DFT results

HI* dissociation into H* and I* on (CH3)3CN-covered Mo(110) ((CH3)3CN coverage 2.9 nm⁻²), in-plane cell area 1.75 nm²; optB88-vdW//rev-vdW-DF2 (remark: not checked against measurements); ΔE_rxn (species adsorbed separately): -2.60 eV
reaction Al(N(CH3)2)2I* → Al(N(CH3)2)I* + N(CH3)2* on Al/Cu-terminated θ-CuAl2(101); r²SCAN+rVV10//rev-vdW-DF2 (remark: this method puts whole depositions too far uphill); ΔE_rxn (species adsorbed separately): 0.03 eV
reaction Cu(P(CH3)3)(Cp)* → Cu(cyclo[CCHCHCHCH])(P(CH3)3)* + H* on Al/Cu-terminated η2-CuAl(001) (axes b < c < a); optB88-vdW//rev-vdW-DF2 (remark: this method puts whole depositions too far uphill); ΔE_rxn (species adsorbed separately): -0.54 eV
β-Si3N4(0001) terminated with 6.0 NH2 and 6.0 NH groups per nm², reaction N-H* + ScCp3 → N-Sc(C5H5)2* + CpH (first ligand exchange), in-plane supercell area of 1.50 nm²; r²SCAN+rVV10 (remark: not checked against measurements); final-state energy with the by-product desorbed, referenced to the isolated reactants: 0.11 eV; ΔE_rxn (separated reactants → separated products, best site found): 0.03 eV; energy of the adsorbed products relative to the separated reactants, prior to desorption: -0.27 eV; gaseous product desorption energy: 0.38 eV